compound  space group  method  result
Mg-Cu-Al compound MgCu5Al2  P4/mmm, no. 123  r²SCAN  resistivity times mean free path along worst axis 9.76 ×10⁻¹⁶ Ω m²
Mo2S3  P21/m  r²SCAN  interband ε2 (3 eV) 12; interband ε2 (5 eV) 12
NbPd2Au  Pmmn  r²SCAN  elastic constant (C11) 334 GPa; elastic constant (C12) 118 GPa; elastic constant (C13) 142 GPa; elastic constant (C22) 358 GPa; elastic constant (C23) 158 GPa; elastic constant (C33) 337 GPa
silicon diarsenide  C2/m, no. 12  r2SCAN+rVV10 shifted to the HSE06 gap  refractive index at long wavelengths 3.26; electronic permittivity 10.6; refractive index at 589 nm 3.70; birefringence at long wavelengths 0.187; birefringence at 589 nm 0.351; onset of direct absorption at 1 per μm 1.54 eV
MgCd3Cl8  R-3m  r2SCAN+rVV10  mean Bader basin volume (Mg) 5.6 Å³; mean Bader basin volume (Cd) 15.7 Å³; mean Bader basin volume (Cl) 29.4 Å³
HfSbTe  Immm, no. 71  r2SCAN+rVV10  formation energy -0.76 eV per atom
YAgTeSe  Cmm2, no. 35  r2SCAN+rVV10 shifted to the HSE06 gap  calculated onset above band gap 0.55 eV; onset of direct absorption at 10 per μm 2.56 eV; direct absorption at 589 nm 3.4 per μm; efficiency of an ideal solar cell 0.5 μm thick by direct absorption 16.9 %
C4H22Cl3NdO10  P-1, no. 2  r2SCAN+rVV10  electrons per atom (filled shells, O 2p) 4.9; band centre from the valence band top (filled shells, O 2p) -3.88 eV; electrons per atom (filled shells, Cl 3p) 5.6; band centre from the valence band top (filled shells, Cl 3p) -0.81 eV